First-principles data

With PBEsol, we obtain for thallium rubidium selenide (TlRbSe) (F-43m) a wavenumber of the lowest-lying optical phonon at the Brillouin zone centre (negative if imaginary) of 63.04 cm^-1, a relative permittivity ε_r (electronic contribution, averaged over directions) of 5.931, a static refractive index n(0) averaged over directions of 2.435 and an extraordinary minus ordinary refractive index of 0.000. Calculations on the W-Ga-Al compound WGaAl2 (I4/mmm) with r2SCAN yield a N(E) within ~0.2 eV of E_F of 0.589 states/eV per atom and a ⟨v_F⟩ of 4.171 10⁵ m/s. Calculations on TaWS2Se2 (P3m1) (+3% biaxial strain in the (0001) plane) with HSE06+D3(BJ) yield a calculated bandgap of 0.00 eV. Calculations on Ag2HgGeTe4 (I-42m) with HSE06 yield a mean atomic volume of 32.3 Å³ per atom.